Within r2SCAN on r2SCAN+rVV10 geometries, a surface W atom (bonded to 10 W, and to Si of the adsorbate; 0.1 Å above the adsorbate-free surface's top heavy atom) beside reacted SiH2Cl2 (split into SiH2 (on W) and 2 × Cl (on W)) on bare (110)-oriented tungsten surface (surface coverage 0.88 nm⁻²) (remark: other products may be lower) is found to have a Bader charge on W in the ground state of 0.09 e and a QTAIM charge of W in the presence of the core hole, including the hole's charge of -0.53 e.